- quartz (SiO2) in P3221, F in an interstitial position, charge 0, spin 1/2, about C1 symmetry, nucleus: O with 2 Si at 1.68 to 2.04 Å, with the most spin: HSE06 isotropic part of the ¹⁷O hyperfine tensor -51.4 MHz, anisotropic ¹⁷O hyperfine coupling constant b (A∥ = a + 2b) -126 MHz, ¹⁷O quadrupolar coupling constant CQ -12.8 MHz, asymmetry parameter η 0.66, spin-up minus spin-down electron count in the atom's Voronoi cell 0.813 electrons, s-projected spin magnetization within the atom's PAW sphere 0.012 electrons
- baddeleyite-type HfO2, In-vacancy pair (In_Hf–v_O), charge +2, spin 1/2, on the O site with 3 Hf at a mean 2.08 Å, about C1 symmetry, nucleus: O with 3 Hf at 2.04 to 2.20 Å, 2.5 Å from the atom with the most spin: r2SCAN on HSE06 geometries (remark: in a test radical the isotropic part was over 25% off the all-electron value) isotropic part of the ¹⁷O hyperfine tensor -30.5 MHz, anisotropic ¹⁷O hyperfine coupling constant b (A∥ = a + 2b) -26.0 MHz
- α-Al2O3 in R-3c, Si on Al's site next to interstitial H, charge -1, spin 1/2, about C3 symmetry, nucleus: O with 1 Si at 1.80 Å and 3 Al at 1.87 to 1.96 Å, 1.8 Å from the atom with the most spin, mean of 3 alike: r2SCAN on HSE06 geometries (remark: in a test radical the isotropic part was over 25% off the all-electron value) isotropic part of the ¹⁷O hyperfine tensor -101 MHz, anisotropic ¹⁷O hyperfine coupling constant b (A∥ = a + 2b) -10.6 MHz